DFT results

Nb5Te4 (I4/m), on the lattice of Nb5Se4; LDA; density of states within about 0.2 eV of the Fermi level 0.581 states/eV per atom
cesium nickel gold fluoride Cs2NiAuF6 (Fm-3m, No. 225); BLYP (remark: doubtful); density of states within about 0.2 eV of the Fermi level 0.155 states/eV per atom; spin polarisation near the Fermi level 99.48 %
ordered HgS0.5Te0.5 (R3m, No. 160); GGA-PBE; density of states within about 0.2 eV of the Fermi level 0.074 states/eV per atom; shear modulus (Hill average) 12.00 GPa; Young's modulus (Hill average) 32.68 GPa; elastic constant C11 59.32 GPa; elastic constant C12 29.22 GPa; elastic constant C13 27.23 GPa
LaPd2In (P63/mmc), at 2 GPa; GGA-PBEsol (remark: doubtful: the average over energy may be far from the value at the Fermi level itself, and can even change the other way); density of states within about 0.2 eV of the Fermi level 0.518 states/eV per atom